DFT results

Task: estimate the rVV10 result for Sr3Au2Pb4 (#12).
Answer: density of states N(E) averaged over approximately EF ± 0.4 eV 0.412 states/eV per atom

Task: estimate the PBEsol result for TaMn2B4 (#71).
Answer: density of states N(E) averaged over approximately EF ± 0.4 eV 0.380 states/eV per atom and largest on-site spin moment 1.832 μB

Q: What does PBEsol give for neutral cobalt on the aluminum site (site 1 of 3) in NbCo4Al5 (#123) (calculated in a cell of 40 atoms)?
A: The density of states N(E) averaged over approximately EF ± 0.4 eV is 0.601 states/eV per atom, the electron spin polarization in an energy window around EF is -11.01 %, the net spin magnetisation per cell is 3.577 μB and the largest on-site spin moment is 1.666 μB.

Q: What does r2SCAN give for the neutral carbon self-interstitial in HfTa5C6 (#12) (calculated in a cell of 36 atoms)?
A: The density of states N(E) averaged over approximately EF ± 0.4 eV is 0.260 states/eV per atom.

Q: What does PBEsol give for a neutral V vacancy in Ti4TaV3C4 (R3m) (24-atom cell)?
A: The density of states N(E) averaged over approximately EF ± 0.4 eV is 0.694 states/eV per atom.

Task: estimate the PBEsol result for NbMoN2 (#162).
Answer: density of states N(E) averaged over approximately EF ± 0.4 eV 0.418 states/eV per atom, GH 192.2 GPa, Young's modulus E in the Hill approximation 488.5 GPa, Γ-point frequency of the computational cell's topmost phonon branch 604.6 1/cm, Hill-averaged Poisson ratio 0.271 and isotropic aggregate VP 8.320 km/s

Task: estimate the BLYP result for an indium-on-gold substitution in Mg3Au (#185) (1 of 6 replaced).
Answer: density of states N(E) averaged over approximately EF ± 0.4 eV 0.281 states/eV per atom

Task: estimate the N12 result for a neutral vacancy on the nitrogen sublattice in PdNi3N (#12) (calculated in a cell of 30 atoms).
Answer: density of states N(E) averaged over approximately EF ± 0.4 eV 1.303 states/eV per atom

Task: estimate the PBEsol result for a silver-on-zinc substitution (4-fold site) in La2ScZn3Ga4 (#21) (1 of 9 replaced).
Answer: density of states N(E) averaged over approximately EF ± 0.4 eV 0.486 states/eV per atom

Q: What does LDA give for AlSbSe4 (#12)?
A: The density of states N(E) averaged over approximately EF ± 0.4 eV is 0.503 states/eV per atom.

Q: What does HISS give for a neutral Ba interstitial in Ba4Pd3 (I-43d) (28-atom cell)?
A: The density of states N(E) averaged over approximately EF ± 0.4 eV is 0.506 states/eV per atom.

Task: estimate the HSE06 result for W substituting for Zr (next to 4 Au, 4 In and 4 Zr) in Zr3Au2In (P4/mmm) (1 in 12).
Answer: density of states N(E) averaged over approximately EF ± 0.4 eV 0.708 states/eV per atom

Q: What does mTASK give for a silicon-on-aluminum substitution (4-fold site) in Hf2Zr2Al2C5 (#8) (1 of 6 replaced)?
A: The density of states N(E) averaged over approximately EF ± 0.4 eV is 0.232 states/eV per atom.

Task: estimate the HISS+SOC result for Sc4IrCuAuIn (#10).
Answer: density of states N(E) averaged over approximately EF ± 0.4 eV 0.414 states/eV per atom

Q: What does r2SCAN+SOC give for Br substituting for Te in Sc2AsTe (R-3m) (1 in 7)?
A: The density of states N(E) averaged over approximately EF ± 0.4 eV is 0.474 states/eV per atom.

Task: estimate the r2SCAN-L result for RhPdO2 delafossite.
Answer: density of states N(E) averaged over approximately EF ± 0.4 eV 0.247 states/eV per atom